Calculated properties

DFT-PBEsol gives randomly placed S atoms on Al sites in cubic ruthenium monoaluminide in Pm-3m (2.8 per 100 lattice sites, or 6% of the Al sites) a shortest distance from S to the nearest S of 3.21 Å, a shortest distance from S to the nearest Al of 2.92 Å, a shortest distance from S to the nearest Ru of 2.31 Å, a shortest distance from Al to the nearest Al of 2.78 Å, a shortest distance from Al to the nearest Ru of 2.47 Å and a shortest distance from Ru to the nearest Ru of 2.76 Å.